Formula	Space group	Theory	Formation energy [eV per atom]
ZnNi$_{2}$O$_{4}$	I4$_{1}$/a, no. 88	r²SCAN+U	-1.22